When monoclinic β-Ga<sub>2</sub>O<sub>3</sub> (C2/m) with 4.17% of the Ga atoms replaced by Mn (1.6×10²¹ cm⁻³) (neutral dopant in a periodic supercell, site coordinated by 6 O, undoped r2SCAN lattice parameters, C<sub>s</sub> site symmetry, without SOC) is calculated with TASK on r2SCAN geometries (remark: not checked against measurements; another form is close in energy, and other methods may prefer it), the mean energy of the third-lowest minority-spin Mn d level in the conduction band (above the valence band edge) is 6.53 eV, the bottom of the third-lowest minority-spin Mn d level in the conduction band (above the valence band edge) is 6.34 eV, the top of the third-lowest minority-spin Mn d level in the conduction band (above the valence band edge) is 6.74 eV, the filling of the third-lowest minority-spin Mn d level in the conduction band is 0.0 % and the share on Mn of the third-lowest minority-spin Mn d level in the conduction band is 64 %.